At the BEEF-vdW level, orthorhombic TiMoAl2 in Imm2, no. 44 shows a V/N of 15.7 A^3/atom.

According to r2SCAN+rVV10, rhombohedral NiMoO3 in R-3, no. 148 has a V/N of 10.1 A^3/atom.